compound; system; functional; remark; length of the shortest bond formed by the O atom, with Ta [Å]; Bader charge of the O atom [e]
O on N's site in a stack of amorphous HfO2 between TaN(001) electrodes; 6-fold Ta-coordinated site in the electrode, 4.5 Å from interface 1, 8.0×10¹³ cm⁻²; r²SCAN; one site in one model; 2.27; -1.45